{"formula": "InGaZnO4 with an amorphous structure", "case": "In atom (bonded to 5 O at 2.10 to 2.20 Å), sample 1, generated by quenching, no defect introduced", "xc": "HSE06 on r2SCAN geometries", "remark": "such values missed their lab check, which had only other elements; a learned potential made the glass; the sign means little, as η is near 1", "¹¹⁵In nuclear quadrupole coupling constant (C_Q) [MHz]": -164}